Computed values

formula; space group; method; hole mass (harmonic mean over directions) [m_e]
Cs₃KF₄; Pm3̄m, no. 221; WC; 1.658
w-BN; P6₃mc, no. 186; PBE; 0.698